Simulation summary

Task: estimate the optB88-vdW//rev-vdW-DF2 result for IrF* on B-precovered Ir(211), 16.4 B nm⁻² (1.09 nm² surface supercell) (remark: the same calculation in rev-vdW-DF2 missed its lab check on clean surfaces).
Answer: formation energy (against Ir(s), HF(g) and H2(g)) -0.87 eV and change in adsorption energy from the clean surface (positive if weaker) -0.56 eV

Task: estimate the HISS result for O interstitial in 3:1:1 (In:Ga:Zn) amorphous In-Ga-Zn oxide (at a site where it rests at charge 0 as a peroxide ion, with O bonded to Ga at 1.89 Å, In at 2.23 Å, and O bonded to Zn at 2.03 Å, In at 2.24 Å, Fermi level at the conduction band minimum, against ½O2) (remark: a learned potential made the glass; not checked against measurements, and a related check on crystals missed; a single hole may be bound too weakly; one site in one model).
Answer: formation energy (charge -1) 0.33 eV

Q: What does RPBE give for the W vacancy on bcc W(310) (in a larger cell of 156 sites, ideal cut) (remark: not checked against measurements)?
A: The formation energy (against the bulk) is 0.20 eV.

Task: estimate the r2SCAN+rVV10//rev-vdW-DF2 result for Mo(NH₂)(HI)I(ads) on β-Mo₂N(001) (Mo/N-term.) (remark: the same calculation in rev-vdW-DF2 missed its lab check; some starts fell apart, so it may be short-lived).
Answer: formation energy (against Mo(s), HI(g), NH3(g) and H2(g)) -3.32 eV

Q: What does DFT (r2SCAN) give for oxygen interstitial (O_i) in amorphous Ga-Zn oxide with Ga:Zn = 1:1 (site forming a peroxide in charge state 0, one O bonded to Ga (1.91 Å) and Zn (2.00 Å), the other to Ga (1.89 Å) and Zn (2.32 Å), Fermi level at the CBM, relative to ½O₂) (remark: a learned potential made the glass; not checked against measurements, and a related check on crystals missed; one site in one model)?
A: The formation energy (charge 0) is 0.76 eV and the formation energy (charge -2) is -1.75 eV.

Task: estimate the HISS result for H interstitial near the Si(001) interface with Si₄O₅N₂ (0.9 Å into the Si from interface 1, bonded to 1 N at charge +1, bonded to 1 Si at charge -1, Fermi level at the VBM of Si, against H2 molecules) (remark: one site in one model; not checked against measurements).
Answer: formation energy (charge -1) 2.11 eV

Q: What does HISS give for F interstitial in 2:1:3 (In:Ga:Zn) amorphous In-Ga-Zn oxide (site of a threefold-coordinated fluoride anion at charge -1, F bound to Zn at 2.13 and 2.21 Å and In at 2.21 Å, EF at the bottom of the conduction band, ½F₂ reference) (remark: a learned potential made the glass; not checked against measurements; one site in one model)?
A: The formation energy (charge -1) is -3.79 eV.

Task: estimate the r2SCAN+rVV10//rev-vdW-DF2 result for RuCl(CO)₃ on Ru(0001) (remark: the same calculation in rev-vdW-DF2 missed its lab check).
Answer: formation energy (against Ru(s), CH4(g), H2O(g), HCl(g) and H2(g)) 2.30 eV

Q: What does DD-PBE0 give for F on O's site in amorphous In-Ga-Zn oxide (In:Ga:Zn = 1:4:1) (at an O site originally bonded to Ga at 1.91 Å, Zn at 1.92 Å, In at 2.44 Å, Fermi level at the conduction band minimum, against ½F2 and ½O2) (remark: a learned potential made the glass; not checked against measurements; one site in one model)?
A: The formation energy (charge +1) is -0.46 eV and the formation energy (charge -1) is -0.55 eV.

Task: estimate the rev-vdW-DF2 result for CCCC adsorbed on Rh(211) (remark: this method missed its lab check).
Answer: formation energy (against CH4(g) and H2(g)) 5.58 eV

Q: What does HISS give for one N atom replacing one O atom in a-InGaZnO₄ cooled at a rate of 270 K ps⁻¹ (O site with d(O–Ga) = 1.84 Å, d(O–Zn) = 2.05, 2.18 Å and d(O–In) = 2.14 Å in the defect-free cell, εF at CBM, μ = ½E(N₂) and ½E(O₂)) (remark: a learned potential made the glass; not checked against measurements, and a related check on crystals missed; one site in one model)?
A: The formation energy (charge +1) is 7.01 eV and the formation energy (charge -1) is 3.58 eV.

Task: estimate the HISS result for the Cl-for-O substitution in amorphous In-Ga oxide with 3 In to every 1 Ga (site: O, original coordination: 2 Ga (1.89, 1.98 Å) + 2 In (2.15, 2.45 Å), Fermi level: CBM, reference states: ½Cl₂ and ½O₂) (remark: a learned potential made the glass; not checked against measurements; one site in one model; the ion has left its site, so it's more like an interstitial near a neutral vacancy; includes a lasting rearrangement of the glass).
Answer: formation energy (charge -1) 5.25 eV

Task: estimate the rev-vdW-DF2 result for SiI2OCH3 adsorbed on Si-terminated ZrSi2(021) (axes c < a < b) (remark: this method missed its lab check).
Answer: formation energy (against CH4(g), H2O(g), SiH4(g), HI(g) and H2(g)) -2.75 eV

Task: estimate the r2SCAN+rVV10//rev-vdW-DF2 result for SiH2Cl adsorbed on Si-terminated Mo5Si3(110) (remark: the same calculation in rev-vdW-DF2 missed its lab check; some starts fell apart, so it may be short-lived).
Answer: formation energy (against SiH4(g), HCl(g) and H2(g)) -2.36 eV

Q: What does r2SCAN+rVV10//rev-vdW-DF2 give for SiH3 adsorbed on Si-terminated CoSi2(111) (remark: the same calculation in rev-vdW-DF2 missed its lab check)?
A: The formation energy (against SiH4(g) and H2(g)) is -1.02 eV.

Task: estimate the HISS result for oxygen vacancy near the a-SiO₂/a-InGaZnO₄ interface (model 2) (a-SiO₂ side, 1.8 Å from interface 2, local coordination 1 In + 1 Si, Fermi level at the valence band maximum of a-InGaZnO₄, O₂ molecule reference) (remark: one site in one model; not checked against measurements).
Answer: formation energy (charge +1) 2.04 eV and formation energy (charge 0) 4.92 eV